Computed values

HSE predicts that an O dangling bond on a single Si near the SiO₂/Si(001) interface (model 4) (7.4 Å deep in amorphous SiO₂ measured from interface 1, Fermi level at the VBM of Si, H₂ molecules as reservoir) (remark: one site in one model; not checked against measurements) has a formation energy from the H-passivated site (charge 0) of 3.27 eV and a formation energy from the H-passivated site (charge -1) of 3.28 eV.